| crystal | symmetry | case | method | result |
|---|---|---|---|---|
| B₂Ba₂O₆Sr | #166 | - | PET-OMAD-S (machine-learned potential) | min. optical phonon freq. at Γ (imag. as negative) 76.33 cm-1; isotropic average of the lattice thermal conductivity tensor at 300 K 0.832 W/m-K; κL perpendicular to c at 300 K 0.900 W/m-K; κL,c(300 K) 0.696 W/m-K; direction-averaged lattice contribution to the thermal conductivity at 300 K with every element isotopically pure 0.832 W/m-K |
| Zn-Ag-Au compound Zn₈AgAu | #10 | - | DFT (r2SCAN) | min. optical phonon freq. at Γ (imag. as negative) 36.20 cm-1 |
| Y-Pb compound YPb₂ | #63 | - | DFT-PBEsol | min. optical phonon freq. at Γ (imag. as negative) 36.50 cm-1 |
| Pd5AuCu2 | I4/mmm | - | DFT-PBEsol | min. optical phonon freq. at Γ (imag. as negative) 63.80 cm-1; phonon-limited resistivity along the c axis at 300 K 6.846 μΩ cm |
| niobium molybdenum nitride (NbMoN) | #129 | - | hybrid DFT (HSE06) | min. optical phonon freq. at Γ (imag. as negative) 146.7 cm-1 |
| Ti-Ru compound Ti₄Ru | #87 | - | DFT-PBEsol | min. optical phonon freq. at Γ (imag. as negative) 127.5 cm-1 |
| A15 Ti3Ir | Pm-3n | - | HSE12s | min. optical phonon freq. at Γ (imag. as negative) 95.77 cm-1 |
| CuIn₃Sb₂Te₂ | #115 | - | DFT (r2SCAN) | min. optical phonon freq. at Γ (imag. as negative) 36.49 cm-1 |
| Ag2CdSiSeTe3 | Cm | -3.6% biaxial strain in the (100) plane | hybrid DFT (HSE06) | min. optical phonon freq. at Γ (imag. as negative) 25.82 cm-1 |
| ZrW2MoSi8 | Pmmm | - | DFT-PBEsol | min. optical phonon freq. at Γ (imag. as negative) 143.0 cm-1; electron-phonon coupling constant λ 0.199; mean free path le of conduction electrons at 300 K 14.38 nm |
| ordered HfSe₁.₅Te₀.₅ | #156 | -0.75% [11̄00] uniaxial strain | r²SCAN+D3(BJ) | min. optical phonon freq. at Γ (imag. as negative) 19.94 cm-1 |
| magnesium lead oxide (MgPb₃O₄) | #215 | - | HISS | min. optical phonon freq. at Γ (imag. as negative) -216.3 cm-1 |
| tantalum niobium cobalt germanide (Ta₃NbCo₄Ge₄) | #215 | +1% strain along [110], no Poisson relaxation | hybrid DFT (HSE06) | min. optical phonon freq. at Γ (imag. as negative) 118.2 cm-1 |
| MoN (molybdenum mononitride) | #194 | -0.5% [0001] uniaxial strain | MACE-MPA-0 (machine-learned potential) | min. optical phonon freq. at Γ (imag. as negative) 106.7 cm-1 |
| Ag₂CdS₃SiTe | #8 | - | hybrid DFT (HSE06) | min. optical phonon freq. at Γ (imag. as negative) 39.64 cm-1 |
| cesium rubidium indium iodide (Cs₂RbInI₄) | #10 | - | DFT (r2SCAN) | min. optical phonon freq. at Γ (imag. as negative) 11.78 cm-1; mean clamped-ion dielectric constant 3.193; orientationally averaged refractive index in the long-wavelength limit 1.787 |
| lanthanum zinc phosphide (LaZn₅P) | #123 | - | hybrid DFT (HSE06) | min. optical phonon freq. at Γ (imag. as negative) -97.90 cm-1 |
| tetragonal AGS | - | +1.5% (110) biaxial strain | DFT-PBEsol | min. optical phonon freq. at Γ (imag. as negative) 36.82 cm-1 |
| zinc cadmium tin oxide (ZnCdSn₃O₈) | #8 | +0.5% [010] uniaxial strain | DFT-PBEsol | min. optical phonon freq. at Γ (imag. as negative) 95.83 cm-1 |
| calcium zinc phosphide (CaZnP) | #12 | +1% [010] uniaxial strain | PET-MAD-S 1.6+D3(BJ) (machine-learned potential) | min. optical phonon freq. at Γ (imag. as negative) 108.9 cm-1 |
| Sn5SSe3Te | R3m | +1.5% uniaxial strain along [0001] | DFT (r2SCAN) | min. optical phonon freq. at Γ (imag. as negative) 30.55 cm-1 |
| ordered Mg₀.₅Zn₀.₅O | #166 | - | DFT (r2SCAN) | min. optical phonon freq. at Γ (imag. as negative) 167.1 cm-1; mean clamped-ion dielectric constant 3.708; orientationally averaged refractive index in the long-wavelength limit 1.926; signed birefringence (nε − nω) -0.016 |
| CsRbWF6 | P3m1 | - | DFT (r2SCAN) | min. optical phonon freq. at Γ (imag. as negative) 50.88 cm-1 |
| magnesium zinc tin arsenide (MgZnSn₂As₄) | #82 | +1% (100) biaxial strain | DFT-PBEsol | min. optical phonon freq. at Γ (imag. as negative) 57.16 cm-1 |